Calculated properties

Crystal; Case; Functional; Interatomic distance d_C–Al from the defect C, averaged over 2 adjacent Al atoms [Å]; Total spin magnetic moment [μ_B]
sapphire (aluminium oxide); Hf atom occupying an Al lattice site neighboring a C atom occupying an O lattice site (Hf_Al–C_O), q = 0, point group C1; r²SCAN; 1.917; 1